At the r²SCAN+SOC level, K₂CeI₄Cl₂ (C2/m, No. 12) shows a r2SCAN gap with the coupling of 0.78 eV.
At the r²SCAN+SOC level, KSbCl₄ (C2/c, No. 15) shows a r2SCAN gap with the coupling of 2.95 eV.
At the r²SCAN+SOC level, HfTe3O8 (Ia-3) shows a r2SCAN gap with the coupling of 4.27 eV.
According to r²SCAN+SOC, SrAlO(BO3) (Pccn) has a r2SCAN gap with the coupling of 4.96 eV.
According to r²SCAN+SOC, BaCuSbSe₃ (P2₁/m, No. 11) has a r2SCAN gap with the coupling of 0.66 eV.
At the r²SCAN+SOC level, potassium terephthalate (P2₁/c, No. 14) shows a r2SCAN gap with the coupling of 3.66 eV.
At the r²SCAN+SOC level, C₃₂H₂₈N₂S₄ (P1̄, No. 2) shows a r2SCAN gap with the coupling of 2.85 eV.
According to r²SCAN+SOC, AgIrS₂ (P2/c, No. 13) has a r2SCAN gap with the coupling of 0.88 eV.
According to r²SCAN+SOC, LuPoBr (Pmmn, No. 59) has a r2SCAN gap with the coupling of 0.71 eV.
At the r²SCAN+SOC level, ordered ZnSnSb₁.₅As₀.₅ (C2, No. 5) shows a r2SCAN gap with the coupling of 0.00 eV.
At the r²SCAN+SOC level, RbV₂SbO₈ (C2/m, No. 12) shows a r2SCAN gap with the coupling of 3.19 eV.
According to r²SCAN+SOC, CaYbI₄ (C2/m, No. 12) has a r2SCAN gap with the coupling of 0.44 eV.
At the r²SCAN+SOC level, Cs₂AgLuCl₆ (Fm3̄m, No. 225) shows a r2SCAN gap with the coupling of 4.24 eV.
At the r²SCAN+SOC level, antimonselite (antimony triselenide) shows a r2SCAN gap with the coupling of 0.57 eV. Experimentally, Sb2Se3 (Pnma) has a band gap of 1.2 eV (300 K).
At the r²SCAN+SOC level, LN-type zinc metatitanate shows a r2SCAN gap with the coupling of 3.26 eV. Measurements on ZnTiO3 (R-3) find a band gap of 3.06 eV.
According to r²SCAN+SOC, BaLa₂MgO₅ (Immm, No. 71) has a r2SCAN gap with the coupling of 3.04 eV.
According to r²SCAN+SOC, YScV₂O₈ (I4̄m2, No. 119) has a r2SCAN gap with the coupling of 3.15 eV.
According to r²SCAN+SOC, NaPH (P1, No. 1) has a r2SCAN gap with the coupling of 2.32 eV.
According to r²SCAN+SOC, PdPtS₂ (Pmna, No. 53) has a r2SCAN gap with the coupling of 0.20 eV.
According to r²SCAN+SOC, Ca₃Si₄ (P6₃/m, No. 176) has a r2SCAN gap with the coupling of 0.47 eV. In the lab, Ca3Si4 (P63/m) shows a band gap of 0.63 eV (indirect; film composition close to Ca3Si4).
According to r²SCAN+SOC, Cs₂Sc₂Sb₂O₇ (P3̄m1, No. 164) has a r2SCAN gap with the coupling of 3.95 eV.
At the r²SCAN+SOC level, K2NaAsCl6 (R-3) shows a r2SCAN gap with the coupling of 3.55 eV.
At the r²SCAN+SOC level, Ca₃Hf₂ZrN₆ (C2/m, No. 12) shows a r2SCAN gap with the coupling of 0.82 eV.
According to r²SCAN+SOC, Rb₂SiTeSe₂ (C2/m, No. 12) has a r2SCAN gap with the coupling of 1.86 eV.